First-principles data

We ran mBEEF on BaNiSi2 (R3m) and found that its cell volume per atom is 21 Å^3/atom. When MgAg2ZrSe4 (I-42m) is calculated with PBEsol, the formation enthalpy is -0.7 eV atom⁻¹.